K2SrIn in P4/mmm by HISS+SOC (remark: without LO-TO splitting) -> maximum zone-center phonon frequency (no LO-TO splitting) 96 cm^-1